Calculated properties

Mn₂Bi₃, thin (0001)-oriented layer, approximately 9 Å thick / PBEsol+DMFT / largest lasting moment of a d shell in the paramagnet: 3.829 μB / largest instantaneous moment of a d shell: 3.902 μB
SnGeSb₄Te₈ (space group C2/m), free-standing 2D crystal, 1L nanosheet / rev-vdW-DF2 / formation energy: -0.10 eV per atom
AgIn5 (space group I4/mcm) / r2SCAN+SOC / density of states within about 0.4 eV of the Fermi level: 0.376 states/eV per atom
In₄Al₃Sb₇ (space group Cm), point defect Se_{Sb} (site 7 of 7), 1 out of 21 / r2SCAN meta-GGA / lattice constant a: 7.824 Å / lattice constant b: 4.527 Å / lattice constant c: 25.91 Å / mean distance from the doped site to its 4 nearest neighbours: 2.722 Å / change in volume per atom: -0.063 %
Ru₄Ir₅Co₃ (space group P3m1) / r2SCAN meta-GGA (remark: doubtful: it includes the strain energy of another functional's geometry) / formation energy: 0.10 eV per atom
Pd8SnAs2 (space group P-1) / DFT (PBEsol) / density of states within about 0.4 eV of the Fermi level: 0.407 states/eV per atom / shear modulus (Hill average): 43.80 GPa / Young's modulus (Hill average): 121.2 GPa / Poisson's ratio (Hill average): 0.383 / longitudinal speed of sound in a polycrystal: 4.597 km/s / transverse speed of sound in a polycrystal: 2.001 km/s
Ca₂Cr₃O₈ (space group C2/m), (110) facet, 5.1-Å-thick slab / DFT (PBEsol) / mean distance to the nearest neighbour: 1.826 Å / distance between the film's outermost nuclei: 5.004 Å / shortest distance between two atoms: 1.644 Å
Ag₂In₄AsPTe₄ (space group C222) / BEEF-vdW / calculated band gap: 0.00 eV
BiVO₄ (space group Pnna), point defect W_{V}, 1 out of 8 / DFT (PBEsol) / net spin moment of the cell: 1 μB / largest spin moment on one atom: 0.304 μB
Sn3Br2I4 (space group P-3m1), In substituting for Sn (next to 3 Br and 3 I), 1 in 12 / r2SCAN+rVV10 (remark: doubtful: the moment doesn't fit the electron count, so bands are partly filled on this k-mesh) / net spin moment of the cell: 0.778 μB / largest spin moment on one atom: 0.281 μB
Sc₃FeRu₂Si₃ (space group Amm2) / r2SCAN meta-GGA / volume: 15.2 Å³ per atom
MgGeN₂ (space group I4̄2d), (110) facet, 8.3-Å-thick slab / revTPSS / electron affinity: 3.38 eV
NaBiTi₂O₆ (space group R3), neutral point defect V_{Na}, 40-atom supercell / r2SCAN meta-GGA / largest spin moment on one atom: 0.170 μB
Ge2Sb2Se5 (space group P-3m1), sheet, 2 layers / rev-vdW-DF2 / electron affinity: 4.89 eV
Sc₂TeSe (space group P4/mmm) / DFT-LDA / calculated band gap: 0.00 eV
IrPTe (space group Pca2₁) / HSE06 hybrid DFT / formation energy: -0.70 eV per atom
As₂Te₃, neutral point defect As_{Te} (6-fold site) in a sheet, 35-atom supercell / r2SCAN meta-GGA (remark: doubtful: the cells may differ in a second way, such as a distortion that only some of them made, so their differences needn't come from the stated change) / height between the outermost atoms: 7.144 Å / mean outward shift of the defect site's first shell of neighbours: -0.074 Å / largest shift of a host atom: 0.430 Å
V₂AlC MAX phase, point defect Ta_{V}, 1 out of 16 / r2SCAN meta-GGA / lattice constant a: 2.898 Å / lattice constant c: 13.18 Å / mean distance from the doped site to its 3 nearest neighbours: 2.112 Å / change in volume per atom: 1.524 %
ScFeAl₅ (space group P4/mmm) / optB88-vdW / density of states within about 0.4 eV of the Fermi level: 0.436 states/eV per atom
Hf5Fe4Al (space group P4/mmm), (101) surface, 12.2 Å film / HSE06 hybrid DFT / density of states within about 0.2 eV of the Fermi level: 0.347 states/eV per atom / largest spin moment on one atom: 2.805 μB
Rh₄Co (space group R3̄m), (112̄0) facet, 4.0-Å-thick slab / r2SCAN meta-GGA / surface energy: 2.45 J/m²
HfVMo₁₄ (space group Cmmm) / r2SCAN meta-GGA / density of states within about 0.4 eV of the Fermi level: 0.533 states/eV per atom
LaPdAgSn₂ (space group P4/nmm), neutral point defect V_{Pd}, 30-atom supercell / r2SCAN meta-GGA / mean outward shift of the defect site's first shell of neighbours: -0.190 Å / largest shift of a host atom: 0.344 Å
SiP (space group R-3m), sheet, 2 layers / r2SCAN+D3(BJ) / electron affinity: 4.20 eV
AgCu₂O₄ (space group C2/c) / r2SCAN meta-GGA / lattice constant a: 7.727 Å / lattice constant b: 10.09 Å / lattice constant c: 5.464 Å
Ga₃Al₅P₄As₄ (space group R3m), neutral point defect Al_{Ga} (next to 1 As and 3 P), relative to the pure elements, supercell of 48 atoms / DFT (PBEsol) / formation energy: -0.33 eV
C40 NbGe₂, (0001) facet, 13.5-Å-thick slab / DFT (PBEsol) / density of states within about 0.2 eV of the Fermi level: 0.670 states/eV per atom
CaY₂Pd (space group P4/mmm) / optB88-vdW / density of states within about 0.4 eV of the Fermi level: 1.151 states/eV per atom
CdHg₂SSe₂ (space group Cmc2₁), (100) facet, 19.2-Å-thick slab / HSE06 hybrid DFT / mean distance to the nearest neighbour: 2.584 Å / distance between the film's outermost nuclei: 17.45 Å / shortest distance between two atoms: 2.550 Å
PdPtAs₄ (space group P2₁/c), (001) facet, 6.0-Å-thick slab / DFT (PBEsol) / calculated smallest direct gap: 0.360 eV
TaNbWSi₆ (space group Fmm2), neutral point defect Ta_{Si} (next to 1 Nb, 5 Si, 1 Ta and 3 W), 27-atom supercell / r2SCAN meta-GGA / mean outward shift of the defect site's first shell of neighbours: 0.054 Å / largest shift of a host atom: 0.128 Å
RhCoP (space group P4/nmm), (100) facet, 8.7-Å-thick slab / r2SCAN+rVV10 / work function: 5.03 eV